DFT results

Ga3B4P7 in I-4m2, Ge substituting for Ga (site 2 of 2), 6.67% Ge by r2SCAN meta-GGA => a-axis lattice constant 3.446 Å, unit-cell edge length c 35.44 Å, average distance from the impurity site to the 4 nearest atoms 2.300 Å, relative variation of the volume per atom -0.111 %
Au4 Bi1 Pd4(110) surface in I4/mmm, 12.3 Å thick film by r2SCAN+SOC => DOS within ~0.2 eV of EF 0.374 states/eV per atom
cadmium niobate (Cd₂Nb₂O₇) in C2/m by HSE06 hybrid DFT => calculated energy gap 4.82 eV
Al4 Cr1(101) surface in I4/m, 12.1 Å thick film by DFT-LDA (remark: doubtful) => workfunction 4.36 eV
ordered V₂Mo₀.₅W₀.₅Ni in Cmmm by HSE06 hybrid DFT => calculated energy gap 0.00 eV
Al1 Mn1 Nb1 Ni1 in F4̄3m by HSE12 => calculated energy gap 0.00 eV
Ca1 Rb2 Se4 Sn2(010) surface in C2/m, 4.2 Å thick film by HSE12 => calculated energy gap 2.03 eV
Bi1 Ru1 Sb1(010) surface in P2₁/c, 10.2 Å thick film by PBEsol+DMFT => maximum long-time d-shell magnetic moment in the paramagnetic phase 0.101 μB, largest unscreened (instantaneous) d-shell local moment 1.455 μB, quasiparticle mass enhancement 1.101
Zn3HgS2Se2 in C2 by r2SCAN meta-GGA (remark: doubtful: it includes the strain energy of another functional's geometry) => heat of formation -0.75 eV per atom
Ag1 Bi1 Cl6 Fr2 in Fm3̄m, Zn replacing Bi, 1/4 substitution by PET-MAD-S 1.6+D3(BJ) (machine-learned potential) => substitution energy -1.40 eV
Ca1 P2 Pd4 in P4₂/mnm by r2SCAN+SOC => DOS within ~0.4 eV of EF 0.496 states/eV per atom
KC₂N₅H₄O₆ in P1 by SevenNet-l3i5+D3(BJ) (machine-learned potential) (remark: doubtful: it relaxed to a cell whose proportions differ from the given one's by over 8%) => Voigt–Reuss–Hill shear modulus 5.56 GPa, Young's modulus (Voigt–Reuss–Hill average) 14.86 GPa, νH 0.338
Al4 Fe1 Os1 in Pmc2₁ by r2SCAN meta-GGA => cell volume per atom 13.6 Å3/atom
Al1 N7 Sc5 Y1 in Cm, C replacing N (site 2 of 7), 1/14 substitution by DFT (PBEsol) (remark: doubtful: it relaxed to a cell whose proportions differ from the given one's by over 8%) => net spin magnetic moment per cell 0.120 μB, largest local magnetic moment (spin contribution) 0.045 μB
ordered InP₀.₅As₀.₅(110) surface in Pmn2₁, 8.2 Å thick film by DFT (PBEsol) => ionization potential 4.89 eV
Cs1 F6 Rb2 Sc1 in Fm3̄m by MS0 => heat of formation -3.30 eV per atom
Au2 Ca1 Ga4 Y1 in Amm2, Ti replacing Ca, 1/4 substitution by HSE06 hybrid DFT => DOS within ~0.4 eV of EF 0.271 states/eV per atom
In1 Mg2 Na1 Se4(100) surface in I4̄2m, 9.4 Å thick film by r2SCAN meta-GGA => surface energy 0.64 J m⁻²
ordered Sn₀.₅Si₀.₅O₂ in F4̄3m by r2SCAN meta-GGA => D_calc 2.620 g cm⁻³, mean nearest-neighbour (NN) spacing 1.658 Å, mean bond length at the Si site for 4-fold coordination 1.609 Å, mean bond length at the Sn site for 4-fold coordination 1.905 Å
TiMo7N8 in P-6m2 by DFT (PBEsol) => DOS within ~0.4 eV of EF 0.409 states/eV per atom, Voigt–Reuss–Hill shear modulus 230.2 GPa, Young's modulus (Voigt–Reuss–Hill average) 571.4 GPa, elastic tensor component C11 630.5 GPa, elastic tensor component C12 210.2 GPa, elastic tensor component C13 215.3 GPa
Y2NiZnO6 in R-3, Al substituting for Zn, 1 in 4 by r2SCAN meta-GGA => a-axis lattice constant 5.405 Å, unit-cell edge length c 12.55 Å, average distance from the impurity site to the 6 nearest atoms 1.909 Å, relative variation of the volume per atom -0.997 %
Cr1 Ta4, (100) surface slab, parent-cubic {210} orientation, thickness of about 7 Å, with replacement of the outermost tantalum by vanadium by HSE06 hybrid DFT => calculated energy gap 0.00 eV
NaGaO2, (010) film, about 7 Å thick by HSE06 hybrid DFT => calculated minimum direct energy gap 4.048 eV
In1 Ir2 Zr1(100) surface in I4/mmm, 4.3 Å thick film by DFT-LDA (remark: doubtful: it includes the strain energy of another functional's geometry) => surface energy 2.15 J m⁻²